Calculated properties

Q: What does hybrid DFT (HSE06) give for sulfur incorporated on the oxygen sublattice (S_O) in ZrHfO4 (Pc, monoclinic) (polar orthorhombic phase, Hf and Zr in alternate (001) planes, charge -1, spin 1/2, on the O site with 1 Hf and 2 Zr at a mean 2.11 Å, about C1 symmetry, nucleus: Zr with 7 O at 2.09 to 2.22 Å, 3.19 Å from the atom with the most spin) (remark: hardly checked against measurements for such a metal; the orbital term is left out, and may be large; the isotropic part lacks core polarization)?
A: The anisotropic component (A∥ − A_iso)/2 of the ⁹¹Zr hyperfine tensor is -5.89 MHz.

Q: What does hybrid DFT (HSE06) give for Rh on Zr's site in monoclinic ZrO2 (P21/c) (charge 0, spin 1/2, about C1 symmetry, nucleus: Zr with 7 O at 2.07 to 2.27 Å, 3.61 Å from the atom with the most spin) (remark: hardly checked against measurements for such a metal; the isotropic part lacks core polarization)?
A: The anisotropic component (A∥ − A_iso)/2 of the ⁹¹Zr hyperfine tensor is -1.04 MHz.